Simulation summary

r2SCAN meta-GGA gives Cd-substituted wurtzite ZnO (25% cation-site substitution) ((0001) film, -3% epitaxial strain, one Zn36Cd12O48 SQS supercell) (remark: not checked against measurements) a lattice constant a of 3.230 Å and a lattice constant c of 5.499 Å.